DFT results

## tetragonal Mn2IrCo2PdGa2 [P-4m2, #115], at 4 gigapascals
PBEsol results
V/N: 12.5 Å³/atom